Computed values

At the DFT (PBE) level, tetragonal HfSn3O8 (P-4m2) shows a unit-cell edge length a of 3.596 Å, a length of lattice vector c of 10.92 Å, a ρ of 7.793 g cm⁻³, a ⟨d_NN⟩ of 2.050 Å, a shortest O–neighbor distance in the first coordination shell of 2.037 Å and a longest O–neighbour distance in the first coordination sphere of 2.058 Å.
According to HSE06@PBE, trigonal MgCd2ZnS4 (P3m1) (-3.6% uniaxial strain along [11-20]) has a computed band-gap energy of 2.5 eV.